Computed values

Task: estimate the DFT-r2SCAN result for In3Ga2Sn3 (P-1).
Answer: formation energy from the elements 0.12 eV/atom

Q: What does DFT-r2SCAN give for Co3Nb3C (Fd-3m)?
A: The formation energy from the elements is -0.25 eV/atom.